When the aqueous cleavage of the Si-O bond of Si(OSiH3)2(CH3)-OSiH3 (a cluster model of a low-k organosilicate) by water (helped by H2SO4) (3 further explicit waters, etchant at 1 mol/L, its parts already together, associative path) is calculated with r2SCAN-D4/SMD//B3LYP-D4 (remark: this method missed its lab check), the activation free energy at 25 °C (largest rise from the reactants or any earlier minimum) is 88.8 kJ mol⁻¹ and the log10 of the pseudo-first-order Eyring rate constant per bond in s⁻¹ at 25 °C and 1 mol/L preassociated etchant is -2.8. We ran PBE0-D3(BJ)/SMD//B3LYP-D4 on the Si(GeH3)(OH)2-H + HO2⁻ reaction (Si-H oxidation in water, cluster model of SiGe) (extra explicit H2O: 3, etchant: 1 mol/L, reaction type: multistep oxidation) (remark: this method missed its lab check) and found that its activation free energy at 25 °C (largest rise from the reactants or any earlier minimum) is 51.9 kJ mol⁻¹ and its log10 of the Eyring rate constant per bond (s⁻¹) at 25 °C and 1 M etchant is 3.7.